Computed values

a-Ga-Zn-O (cation ratio Ga:Zn = 5:1), 15 O atoms (those within 4 Å of the defect) at an O vacancy holding one H (charge -1; as H on metal; the missing O was bonded to 3 Ga; nearest metals Ga at 1.6 Å, Ga at 1.7 Å, Ga at 2.2 Å, Ga at 3.2 Å and Ga at 3.3 Å) | r2SCAN (remark: not checked against measurements; a learned potential made the glass; metals trap two of the electrons; without the cell's charged background, about 0.2 eV higher per unit of positive charge) | average initial-state O 1s core-level binding energy shift relative to the same atoms in the defect-free structure -0.07 eV
amorphous oxide with a metal composition of In:Ga:Zn = 1:4:1, 10 O atoms (those within 4 Å of the defect) at interstitial H (charge -1; as H on metal; nearest metals Ga at 1.6 Å, Zn at 1.8 Å, Ga at 2.8 Å, Ga at 2.9 Å and In at 3.1 Å) | r2SCAN (remark: not checked against measurements; a learned potential made the glass; usually not the lowest form at this charge; includes a lasting rearrangement of the glass; without the cell's charged background, about 0.2 eV higher per unit of positive charge) | average initial-state O 1s core-level binding energy shift relative to the same atoms in the defect-free structure -0.21 eV
amorphous In-Zn oxide (In:Zn = 2:1), 12 O atoms (those within 4 Å of the defect) at interstitial H (charge -1; as H on metal; nearest metals In at 1.9 Å, In at 2.0 Å, Zn at 2.9 Å, In at 3.1 Å and In at 3.1 Å) | r2SCAN (remark: not checked against measurements; a learned potential made the glass; usually not the lowest form at this charge; without the cell's charged background, about 0.2 eV higher per unit of positive charge) | average initial-state O 1s core-level binding energy shift relative to the same atoms in the defect-free structure -0.04 eV
a-Ga-Zn-O (cation ratio Ga:Zn = 1:1), 13 O atoms (those within 4 Å of the defect) at an O vacancy (charge +2; the missing O was bonded to 3 Ga; nearest metals Ga at 1.8 Å, Ga at 1.8 Å, Ga at 2.3 Å, Zn at 3.3 Å and Zn at 3.4 Å) | r2SCAN (remark: not checked against measurements; a learned potential made the glass; includes a lasting rearrangement of the glass; without the cell's charged background, about 0.2 eV higher per unit of positive charge) | average initial-state O 1s core-level binding energy shift relative to the same atoms in the defect-free structure 0.19 eV
amorphous In-Ga-Zn oxide (In:Ga:Zn = 2:3:1), 13 non-hydroxyl O atoms (those within 4 Å of the defect) at interstitial H (charge +1; as a hydroxyl; nearest metals Ga at 2.5 Å, Zn at 2.6 Å, Zn at 2.8 Å, In at 2.9 Å and In at 2.9 Å) | r2SCAN (remark: not checked against measurements; a learned potential made the glass; without the cell's charged background, about 0.2 eV higher per unit of positive charge) | average initial-state O 1s core-level binding energy shift relative to the same atoms in the defect-free structure 0.10 eV
a-In-Zn-O (cation ratio In:Zn = 1:5), 13 O atoms (those within 4 Å of the defect) at an O vacancy holding one H (charge +1; as H on metal; the missing O was bonded to 2 In and 2 Zn; nearest metals Zn at 2.0 Å, Zn at 2.0 Å, In at 2.2 Å, In at 2.9 Å and Zn at 3.2 Å) | r2SCAN (remark: not checked against measurements; a learned potential made the glass; without the cell's charged background, about 0.2 eV higher per unit of positive charge) | average initial-state O 1s core-level binding energy shift relative to the same atoms in the defect-free structure 0.13 eV
amorphous oxide with a metal composition of In:Ga:Zn = 3:2:1, 12 O atoms (those within 4 Å of the defect) at interstitial H (charge -1; as H on metal; nearest metals In at 1.8 Å, Zn at 2.1 Å, Ga at 2.7 Å, Zn at 3.1 Å and Ga at 3.5 Å) | r2SCAN (remark: not checked against measurements; a learned potential made the glass; usually not the lowest form at this charge; without the cell's charged background, about 0.2 eV higher per unit of positive charge) | average initial-state O 1s core-level binding energy shift relative to the same atoms in the defect-free structure -0.18 eV
amorphous In-Ga-Zn oxide (In:Ga:Zn = 4:1:1), 12 O atoms (those within 4 Å of the defect) at an O vacancy (charge 0; the missing O was bonded to 3 In; nearest metals In at 1.5 Å, In at 2.3 Å, In at 2.8 Å, In at 3.8 Å and In at 3.9 Å) | r2SCAN (remark: not checked against measurements; a learned potential made the glass; includes a lasting rearrangement of the glass) | average initial-state O 1s core-level binding energy shift relative to the same atoms in the defect-free structure 0.11 eV
amorphous In-Zn oxide (In:Zn = 1:1), 9 non-hydroxyl O atoms (those within 4 Å of the defect) at interstitial H (charge -1; as a hydroxyl; nearest metals Zn at 2.4 Å, Zn at 2.5 Å, Zn at 2.6 Å, Zn at 2.8 Å and In at 3.3 Å) | r2SCAN (remark: not checked against measurements; a learned potential made the glass; it may ionize in a larger cell; metals trap two of the electrons, and in HSE06 such forms are almost never as stable as charge +1; without the cell's charged background, about 0.2 eV higher per unit of positive charge) | average initial-state O 1s core-level binding energy shift relative to the same atoms in the defect-free structure -0.03 eV
a-In-Zn-O (cation ratio In:Zn = 5:1), 16 O atoms (those within 4 Å of the defect) at an O vacancy with one H 2.1 Å away (charge -1; as H on metal; the missing O was bonded to 3 In; the metals nearest to the vacant site are In at 1.7 Å, In at 1.8 Å, In at 2.2 Å, In at 3.6 Å and In at 3.9 Å) | r2SCAN (remark: not checked against measurements; a learned potential made the glass; the structure isn't a minimum in HSE06; metals trap two of the electrons, and in HSE06 such forms are almost never as stable as charge +1; without the cell's charged background, about 0.2 eV higher per unit of positive charge) | average initial-state O 1s core-level binding energy shift relative to the same atoms in the defect-free structure 0.00 eV
amorphous InGaZnO$_4$ quenched at 3 K/ps, 16 O atoms (those within 4 Å of the defect) at an O vacancy holding one H (charge -1; as H on metal; the missing O was bonded to 2 In and 1 Zn; nearest metals In at 1.8 Å, In at 1.9 Å, Zn at 2.2 Å, Ga at 3.3 Å and Zn at 3.5 Å) | r2SCAN (remark: not checked against measurements; a learned potential made the glass; it may ionize in a larger cell; metals trap two of the electrons, and in HSE06 such forms are almost never as stable as charge +1; without the cell's charged background, about 0.2 eV higher per unit of positive charge) | average initial-state O 1s core-level binding energy shift relative to the same atoms in the defect-free structure -0.10 eV
a-HfO$_2$/a-InGaZn$_4$O$_7$ stack, model's 4 O atoms bonded to two Hf and two Zn in the amorphous HfO2 in a stack | PBEsol on HSE06 geometries (remark: atoms' shifts narrowly missed their lab check; one small model of the interface) | site-averaged O 1s XPS binding energy shift from the mean peak position inside the amorphous HfO$_2$ (initial-state approximation) 0.30 eV | lower end of the range of initial-state O 1s binding energy shifts from the average line inside the amorphous HfO$_2$ 0.13 eV | highest O 1s core-level BE shift excluding final-state effects, referenced to the mean line inside the amorphous HfO$_2$ 0.53 eV
amorphous In-Ga-Zn oxide (In:Ga:Zn = 5:1:6), 14 non-hydroxyl O atoms (those within 4 Å of the defect) at an O vacancy holding two H (charge +2; as one H on metal and a hydroxyl; the missing O was bonded to 2 In and 1 Ga; nearest metals Ga at 1.8 Å, In at 2.3 Å, In at 2.4 Å, Zn at 3.4 Å and Zn at 3.7 Å) | r2SCAN (remark: not checked against measurements; a learned potential made the glass; without the cell's charged background, about 0.2 eV higher per unit of positive charge) | average initial-state O 1s core-level binding energy shift relative to the same atoms in the defect-free structure 0.02 eV
amorphous In-Ga oxide (In:Ga = 2:1), 12 non-hydroxyl O atoms (those within 4 Å of the defect) at interstitial H (charge +1; as a hydroxyl; nearest metals In at 2.4 Å, In at 2.4 Å, In at 2.7 Å, Ga at 2.7 Å and Ga at 2.9 Å) | r2SCAN (remark: not checked against measurements; a learned potential made the glass; without the cell's charged background, about 0.2 eV higher per unit of positive charge) | average initial-state O 1s core-level binding energy shift relative to the same atoms in the defect-free structure 0.06 eV
amorphous In-Zn oxide (In:Zn = 1:2), 12 O atoms (those within 4 Å of the defect) at an O vacancy holding one H (charge +1; as H on metal; the missing O was bonded to 2 In and 2 Zn; nearest metals Zn at 1.9 Å, In at 2.3 Å, Zn at 2.6 Å, In at 2.7 Å and Zn at 3.1 Å) | r2SCAN (remark: not checked against measurements; a learned potential made the glass; without the cell's charged background, about 0.2 eV higher per unit of positive charge) | average initial-state O 1s core-level binding energy shift relative to the same atoms in the defect-free structure 0.13 eV
amorphous In-Ga-Zn oxide (In:Ga:Zn = 1:1:2), 12 O atoms (those within 4 Å of the defect) at interstitial H (charge -1; as H on metal; nearest metals Zn at 1.6 Å, Ga at 1.8 Å, Zn at 2.9 Å, Ga at 3.0 Å and Ga at 3.3 Å) | r2SCAN (remark: not checked against measurements; a learned potential made the glass; usually not the lowest form at this charge; includes a lasting rearrangement of the glass; without the cell's charged background, about 0.2 eV higher per unit of positive charge) | average initial-state O 1s core-level binding energy shift relative to the same atoms in the defect-free structure -0.42 eV
amorphous In-Ga-Zn oxide (In:Ga:Zn = 10:1:1), 12 O atoms (those within 4 Å of the defect) at an O vacancy (charge +2; the missing O was bonded to 2 In and 1 Zn; nearest metals Zn at 1.7 Å, In at 2.5 Å, In at 2.6 Å, In at 3.4 Å and In at 3.5 Å) | r2SCAN (remark: not checked against measurements; a learned potential made the glass; without the cell's charged background, about 0.2 eV higher per unit of positive charge) | average initial-state O 1s core-level binding energy shift relative to the same atoms in the defect-free structure 0.18 eV
amorphous oxide with a metal composition of In:Ga:Zn = 1:2:1, 12 O atoms (those within 4 Å of the defect) at an O vacancy holding one H (charge +1; as H on metal; the missing O was bonded to 2 In and 1 Ga; nearest metals Ga at 1.9 Å, In at 2.3 Å, In at 2.3 Å, Zn at 3.0 Å and In at 3.7 Å) | r2SCAN (remark: not checked against measurements; a learned potential made the glass; without the cell's charged background, about 0.2 eV higher per unit of positive charge) | average initial-state O 1s core-level binding energy shift relative to the same atoms in the defect-free structure 0.16 eV
amorphous In-Ga oxide (In:Ga = 3:1), 13 O atoms (those within 4 Å of the defect) at an O vacancy (charge +2; the missing O was bonded to 2 In and 1 Ga; nearest metals Ga at 2.0 Å, In at 2.5 Å, In at 3.0 Å, In at 3.2 Å and Ga at 3.4 Å) | r2SCAN (remark: not checked against measurements; a learned potential made the glass; includes a lasting rearrangement of the glass; without the cell's charged background, about 0.2 eV higher per unit of positive charge) | average initial-state O 1s core-level binding energy shift relative to the same atoms in the defect-free structure -0.07 eV
a-Ga-Zn-O (cation ratio Ga:Zn = 1:5), 13 O atoms (those within 4 Å of the defect) at an O vacancy holding one H (charge -1; as H on metal; the missing O was bonded to 4 Zn; nearest metals Zn at 1.6 Å, Zn at 1.8 Å, Zn at 2.1 Å, Zn at 2.3 Å and Zn at 3.1 Å) | r2SCAN (remark: not checked against measurements; a learned potential made the glass; it may ionize in a larger cell; metals trap two of the electrons, and in HSE06 such forms are almost never as stable as charge +1; without the cell's charged background, about 0.2 eV higher per unit of positive charge) | average initial-state O 1s core-level binding energy shift relative to the same atoms in the defect-free structure -0.17 eV
amorphous In2O3, 11 non-hydroxyl O atoms (those within 4 Å of the defect) at interstitial H (charge -1; as a hydroxyl; nearest metals In at 2.3 Å, In at 2.7 Å, In at 2.7 Å, In at 2.8 Å and In at 3.1 Å) | r2SCAN (remark: not checked against measurements; a learned potential made the glass; it may ionize in a larger cell; metals trap two of the electrons, and in HSE06 such forms are almost never as stable as charge +1; includes a lasting rearrangement of the glass; without the cell's charged background, about 0.2 eV higher per unit of positive charge) | average initial-state O 1s core-level binding energy shift relative to the same atoms in the defect-free structure -0.13 eV
amorphous In-Ga-Zn oxide (In:Ga:Zn = 2:1:3), 13 O atoms (those within 4 Å of the defect) at an O vacancy holding one H (charge -1; as H on metal; the missing O was bonded to 1 In and 2 Zn; nearest metals Zn at 1.2 Å, In at 1.8 Å, Zn at 2.0 Å, Zn at 3.2 Å and Zn at 3.3 Å) | r2SCAN (remark: not checked against measurements; a learned potential made the glass; it may ionize in a larger cell; metals trap two of the electrons, and in HSE06 such forms are almost never as stable as charge +1; without the cell's charged background, about 0.2 eV higher per unit of positive charge) | average initial-state O 1s core-level binding energy shift relative to the same atoms in the defect-free structure -0.06 eV
a-Al$_2$O$_3$/a-InGa$_3$Zn$_2$O$_8$ stack, model's 2 O atoms bonded to two Al in the amorphous Al2O3 in a stack | PBEsol on HSE06 geometries (remark: atoms' shifts narrowly missed their lab check; one small model of the interface) | site-averaged O 1s XPS binding energy shift from the mean peak position inside the amorphous Al$_2$O$_3$ (initial-state approximation) -1.04 eV | lower end of the range of initial-state O 1s binding energy shifts from the average line inside the amorphous Al$_2$O$_3$ -1.08 eV | highest O 1s core-level BE shift excluding final-state effects, referenced to the mean line inside the amorphous Al$_2$O$_3$ -1.00 eV